Calculated properties

We ran transition-state theory on r2SCAN+rVV10 on the etch step (*Si)3Si(OH) + HBr(g) → (*Si)3SiBr + H2O(g) (HBr replacing OH) on (111)-oriented Si with 100% of its top-layer atoms carrying one OH apiece (1.15 nm² slab model) (remark: this method missed its lab check on barriers; a higher saddle may lie on the way; the saddle covers only a later part of the step) and found that its base-10 logarithm of the reaction rate in s⁻¹ per unoccupied site, starting from the gaseous reactant at 1 Torr and 25 °C is 0.4, its base-10 logarithm of the reaction rate in s⁻¹ per unoccupied site, starting from the gaseous reactant at 1 Torr and 250 °C is 0.8, its base-10 logarithm of the reaction rate in s⁻¹ per unoccupied site, starting from the gaseous reactant at 1 Torr and 600 °C is 1.0, its log10(k/s⁻¹) for barrier crossing from the start of the reaction path at 25 °C is 1.6, its log10(k/s⁻¹) for barrier crossing from the start of the reaction path at 250 °C is 6.2 and its log10(k/s⁻¹) for barrier crossing from the start of the reaction path at 600 °C is 8.7.